Computed values

Calculations on HfZrSe₂Te₂ in P6̄m2 with BEEF-vdW yield a formation energy per atom of -0.92 eV/atom.

Calculations on Mg2CdZn2O5 in Imm2 with r²SCAN+D3(BJ) yield a formation energy per atom of -2.03 eV/atom.

Calculations on IrPdNi₂Si₂ in P4mm with SevenNet-l3i5 (machine-learned potential) yield a formation energy per atom of -0.61 eV/atom.

Calculations on RbAgSe in P4/nmm with AM05 yield a formation energy per atom of -0.70 eV/atom.

Calculations on costibite (CoSbS) with TM yield a formation energy per atom of -0.46 eV/atom.

Calculations on ScRuGa in Cmcm with DFT-HSE06 yield a formation energy per atom of -0.73 eV/atom.

With SevenNet-l3i5 (machine-learned potential), we obtain for Pb2Cd2Se3Te in Pm a formation energy per atom of -0.47 eV/atom.

Calculations on La₂EuCaMg₂ in I4/mmm with MACE-MPA-0 (machine-learned potential) yield a formation energy per atom of -0.04 eV/atom.

Experimentally, MgH2 (P42/mnm) has a formation enthalpy of -75.6 kJ/mol. Calculations on fluorite-type MgH₂ with DFT-r2SCAN yield a formation energy per atom of -0.15 eV/atom.

Calculations on W₄S₇Se in Cm with optPBE-vdW yield a formation energy per atom of -0.89 eV/atom.

With BLYP, we obtain for In₂Al₂PSb₃ in P3m1 a formation energy per atom of -0.33 eV/atom.

Calculations on Cs3RbPd2Te4 in C2 with DFT (LDA) (remark: doubtful: it includes the strain energy of another functional's geometry) yield a formation energy per atom of -0.82 eV/atom.

With DFT (LDA), we obtain for Ba2SnPb3O6 in P1 (remark: doubtful: it includes the strain energy of another functional's geometry) a formation energy per atom of -1.88 eV/atom.

With mBEEF, we obtain for Lu₂SiO₅ in I4₁/amd a formation energy per atom of -3.52 eV/atom.

Calculations on ScAgTe2 in P-3m1 with PET-OMAD-S (machine-learned potential) yield a formation energy per atom of -0.78 eV/atom.

Calculations on SnGe₅Si₂ in Cmm2 with LAK (remark: doubtful: it includes the strain energy of another functional's geometry) yield a formation energy per atom of 0.09 eV/atom.

With PET-OMAD-S (machine-learned potential), we obtain for Li2MgIn in Fm-3m a formation energy per atom of -0.26 eV/atom.

With DFT-r2SCAN, we obtain for SrCaO₂ in Pnma a formation energy per atom of -2.99 eV/atom.

Calculations on Ni₂As in Fm3̄m with GAM yield a formation energy per atom of 0.00 eV/atom.

Calculations on AlZnSn in P6₃mc with DFT-r2SCAN yield a formation energy per atom of 0.20 eV/atom.

Calculations on AsTeBr in P6₃mc with PBEsol+D3(BJ) yield a formation energy per atom of -0.37 eV/atom.

With optB86b-vdW, we obtain for CaHN in Pnma a formation energy per atom of -0.94 eV/atom.

With PET-OMat-S (machine-learned potential), we obtain for Sr₂PdIn₃ in Cm a formation energy per atom of -0.55 eV/atom.

Calculations on Zn₂BiS in R3̄m with DFT (LDA) yield a formation energy per atom of -0.22 eV/atom.